Computed values

## Ag2SSe2Sn (Cmc21)
r²SCAN+rVV10 results
electron density-of-states effective mass: 0.075 m_0
conduction band effective density of states Nc at room temperature: 5.2e+17 per cm³
energy separation to the next conduction band: 1.12 eV
hole effective mass mp*: 1.4 m_0
DOS effective mass m*_DOS (holes): 2.1 m_0
valence-band effective DOS at room temperature: 7.4e+19 per cm³

## C5H11GdO8 (P21/m)
r²SCAN+rVV10 results
electron density-of-states effective mass: 36 m_0
conduction band effective density of states Nc at room temperature: 5.3e+21 per cm³
E(next same-spin CB) − E(lowest CB): 0.00 eV
energy offset to the CBM of the other spin channel: 0.29 eV
hole effective mass mp*: 10 m_0
DOS effective mass m*_DOS (holes): 8.8 m_0

## La2LiO4Rb (Cmcm)
r2SCAN meta-GGA results
electron density-of-states effective mass: 1.1 m_0
conduction band effective density of states Nc at room temperature: 2.8e+19 per cm³
energy separation to the next conduction band: 0.08 eV
hole effective mass mp*: 4.9 m_0
DOS effective mass m*_DOS (holes): 18 m_0
valence-band effective DOS at room temperature: 1.9e+21 per cm³

## Rb4AmF10 (C2/m)
r2SCAN meta-GGA results
electron density-of-states effective mass: 16 m_0
conduction band effective density of states Nc at room temperature: 1.6e+21 per cm³
E(next same-spin CB) − E(lowest CB): 0.00 eV
energy offset to the CBM of the other spin channel: 0.34 eV
hole effective mass mp*: 36 m_0
DOS effective mass m*_DOS (holes): 15 m_0

## PbLu2F8 (C2/m)
r2SCAN meta-GGA results
electron density-of-states effective mass: 1.2 m_0
conduction band effective density of states Nc at room temperature: 3.4e+19 per cm³
energy separation to the next conduction band: 1.33 eV
hole effective mass mp*: 7.0 m_0
DOS effective mass m*_DOS (holes): 15 m_0
valence-band effective DOS at room temperature: 1.5e+21 per cm³

## ClLiSeSr (R-3m)
r²SCAN+rVV10 results
electron density-of-states effective mass: 1.5 m_0
conduction band effective density of states Nc at room temperature: 4.6e+19 per cm³
energy separation to the next conduction band: 0.40 eV
hole effective mass mp*: 2.1 m_0
DOS effective mass m*_DOS (holes): 4.0 m_0
valence-band effective DOS at room temperature: 2e+20 per cm³

## C2H12N6O8S2Zn (I-42d)
r²SCAN+rVV10 results
electron density-of-states effective mass: 0.62 m_0
conduction band effective density of states Nc at room temperature: 1.2e+19 per cm³
energy separation to the next conduction band: 0.59 eV
hole effective mass mp*: 10 m_0
DOS effective mass m*_DOS (holes): 14 m_0
valence-band effective DOS at room temperature: 1.3e+21 per cm³

## Ge3La6Se14 (P3)
r²SCAN+rVV10 results
electron density-of-states effective mass: 2.3 m_0
conduction band effective density of states Nc at room temperature: 8.6e+19 per cm³
energy separation to the next conduction band: 0.15 eV
hole effective mass mp*: 2.0 m_0
DOS effective mass m*_DOS (holes): 3.0 m_0
valence-band effective DOS at room temperature: 1.3e+20 per cm³

## C12H14N6Ni (P-1)
r²SCAN+rVV10 results
electron density-of-states effective mass: 2.0 m_0
conduction band effective density of states Nc at room temperature: 7.3e+19 per cm³
energy separation to the next conduction band: 0.39 eV
hole effective mass mp*: 4.7 m_0
DOS effective mass m*_DOS (holes): 8.2 m_0
valence-band effective DOS at room temperature: 5.9e+20 per cm³

## Li4MnO12SnW2 (P1)
r²SCAN+U results
electron density-of-states effective mass: 1.3 m_0
conduction band effective density of states Nc at room temperature: 3.8e+19 per cm³
E(next same-spin CB) − E(lowest CB): 0.34 eV
energy offset to the CBM of the other spin channel: 0.87 eV
hole effective mass mp*: 6.0 m_0
DOS effective mass m*_DOS (holes): 5.2 m_0

## Zr2(PO4)2(SO4) (zirconium phosphate sulfate) (Cc)
r2SCAN meta-GGA results
electron density-of-states effective mass: 9.3 m_0
conduction band effective density of states Nc at room temperature: 7.2e+20 per cm³
energy separation to the next conduction band: 0.00 eV
hole effective mass mp*: 6.1 m_0
DOS effective mass m*_DOS (holes): 8.1 m_0
valence-band effective DOS at room temperature: 5.8e+20 per cm³

## Cr2MgTe4 (Fd-3m)
r²SCAN+rVV10 results
electron density-of-states effective mass: 1.7 m_0
conduction band effective density of states Nc at room temperature: 5.4e+19 per cm³
E(next same-spin CB) − E(lowest CB): 0.00 eV
energy offset to the CBM of the other spin channel: 0.57 eV
hole effective mass mp*: 1.1 m_0
DOS effective mass m*_DOS (holes): 1.5 m_0

## As4Ca3Mn3O16 (P21/c)
r²SCAN+U results
electron density-of-states effective mass: 0.48 m_0
conduction band effective density of states Nc at room temperature: 8.2e+18 per cm³
E(next same-spin CB) − E(lowest CB): 0.50 eV
DOS effective mass m*_DOS (holes): 16 m_0
valence-band effective DOS at room temperature: 1.6e+21 per cm³
energy separation to the next valence band of the same spin: 0.00 eV

## AsBaBiCa2 (P4mm)
r²SCAN+rVV10 results
electron density-of-states effective mass: 0.25 m_0
conduction band effective density of states Nc at room temperature: 3.2e+18 per cm³
energy separation to the next conduction band: 0.06 eV
hole effective mass mp*: 1.4 m_0
DOS effective mass m*_DOS (holes): 2.3 m_0
valence-band effective DOS at room temperature: 8.8e+19 per cm³

## trolleite (Al4H3O15P3)
r2SCAN meta-GGA results
electron density-of-states effective mass: 0.48 m_0
conduction band effective density of states Nc at room temperature: 8.2e+18 per cm³
energy separation to the next conduction band: 1.89 eV
hole effective mass mp*: 6.5 m_0
DOS effective mass m*_DOS (holes): 11 m_0
valence-band effective DOS at room temperature: 9.4e+20 per cm³

## BaLaO6RuZn (P1)
r2SCAN meta-GGA results
electron density-of-states effective mass: 4.3 m_0
conduction band effective density of states Nc at room temperature: 2.3e+20 per cm³
E(next same-spin CB) − E(lowest CB): 0.09 eV
hole effective mass mp*: 6.2 m_0
DOS effective mass m*_DOS (holes): 6.8 m_0
valence-band effective DOS at room temperature: 4.5e+20 per cm³

## Ba6Ni5O15 (R32)
r²SCAN+U results
electron density-of-states effective mass: 6.4 m_0
conduction band effective density of states Nc at room temperature: 4e+20 per cm³
E(next same-spin CB) − E(lowest CB): 0.00 eV
energy offset to the CBM of the other spin channel: 0.00 eV
hole effective mass mp*: 21 m_0
DOS effective mass m*_DOS (holes): 16 m_0

## KLiBi2F8 (P-1)
r2SCAN meta-GGA results
electron density-of-states effective mass: 0.65 m_0
conduction band effective density of states Nc at room temperature: 1.3e+19 per cm³
energy separation to the next conduction band: 1.53 eV
hole effective mass mp*: 5.4 m_0
DOS effective mass m*_DOS (holes): 7.6 m_0
valence-band effective DOS at room temperature: 5.2e+20 per cm³

## AuSe2Y (Pmn21)
r²SCAN+rVV10 results
electron density-of-states effective mass: 0.64 m_0
conduction band effective density of states Nc at room temperature: 1.3e+19 per cm³
energy separation to the next conduction band: 0.00 eV
hole effective mass mp*: 0.65 m_0
DOS effective mass m*_DOS (holes): 1.6 m_0
valence-band effective DOS at room temperature: 5.1e+19 per cm³

## MnSb4Se7 (C2/m)
r²SCAN+rVV10 results
electron density-of-states effective mass: 0.19 m_0
conduction band effective density of states Nc at room temperature: 2.1e+18 per cm³
E(next same-spin CB) − E(lowest CB): 0.30 eV
hole effective mass mp*: 0.77 m_0
DOS effective mass m*_DOS (holes): 2.4 m_0
valence-band effective DOS at room temperature: 9.2e+19 per cm³

## O10P2V2Zn (Fdd2)
r²SCAN+U results
electron density-of-states effective mass: 5.5 m_0
conduction band effective density of states Nc at room temperature: 3.2e+20 per cm³
E(next same-spin CB) − E(lowest CB): 0.00 eV
energy offset to the CBM of the other spin channel: 0.84 eV
hole effective mass mp*: 8.0 m_0
DOS effective mass m*_DOS (holes): 11 m_0

## KTP-type potassium vanadyl phosphate
r²SCAN+U results
electron density-of-states effective mass: 3.6 m_0
conduction band effective density of states Nc at room temperature: 1.7e+20 per cm³
E(next same-spin CB) − E(lowest CB): 0.00 eV
energy offset to the CBM of the other spin channel: 0.82 eV
hole effective mass mp*: 11 m_0
DOS effective mass m*_DOS (holes): 5.0 m_0

## CaCl6InPu (P-31c)
r²SCAN+rVV10 results
electron density-of-states effective mass: 15 m_0
conduction band effective density of states Nc at room temperature: 1.4e+21 per cm³
E(next same-spin CB) − E(lowest CB): 0.00 eV
energy offset to the CBM of the other spin channel: 1.64 eV
DOS effective mass m*_DOS (holes): 21 m_0
valence-band effective DOS at room temperature: 2.5e+21 per cm³

## ISbSr2 (R-3m)
r²SCAN+rVV10 results
electron density-of-states effective mass: 0.98 m_0
conduction band effective density of states Nc at room temperature: 2.4e+19 per cm³
energy separation to the next conduction band: 1.32 eV
hole effective mass mp*: 1.6 m_0
DOS effective mass m*_DOS (holes): 2.3 m_0
valence-band effective DOS at room temperature: 8.8e+19 per cm³